Simulation summary

At the CCSD(T)//PBE0-D3(BJ) level, the gas-phase reaction BiH2(NH2) → BiH + NH3 (remark: not checked against measurements; the products need a change of spin) shows a one-step enthalpic barrier at 298 K of 150.5 kJ/mol. At the PW6B95-D3(BJ)//ωB97X-D3(BJ) level, the gas-phase reaction MoO2Br2 + cyclo[OSiH2OSiH2OSiH2OSiH2] → MoO2(OSiH2OSiH2OSiH2OSiH2Br)Br (second reactant: a molecular model of a siloxane ring of four Si; surface modeled: silica) (remark: not checked against measurements) shows an enthalpy of activation at 298 K (singlet pathway, from separated reactants) of 81.0 kJ/mol. At the PBE0-D3(BJ) level, the gas-phase reaction SiHMe(OEt)2 + HF → SiMeF(OEt)2 + H2 (remark: not checked against measurements; the barrier from the reactants' complex may be much higher) shows a Δ‡H (one step, 298 K, from separated reactants) of 90.6 kJ/mol and a ΔS_act at 298 K, 1 bar (one step, reactants at infinite separation) of -153 J/(mol K). At the ωB97M-V//ωB97X-D3(BJ) level, the gas-phase abstraction Ir(EtCp)(chd) + OH → Ir(cyclo[C(CH2CH2)CHCHCHCH])(chd) + H2O (chd: 1,3-cyclohexadiene) (remark: this method missed its lab check on activation energies) shows an activation enthalpy ΔH‡ at 298 K for the doublet pathway from isolated reactants of -7.5 kJ/mol.